Simulation summary

- clean TiN(100) surface, surface Ti atom (bonded to 5 N, and to O of the adsorbate; 0.5 Å above the adsorbate-free surface's top heavy atom) beside the adsorbed product of the step RuO4 → RuO3* + O*, coverage 0.86 per nm²: RPBE ΔSCF on r2SCAN+rVV10 geometries (remark: its lab check passed, but had no case like this; may be in another magnetic state; its calibration, in a metal, may not carry over; the product may have lower forms) core-level Ti 2p3/2 binding energy (from the Fermi level, calibrated to one measured line) 454.81 eV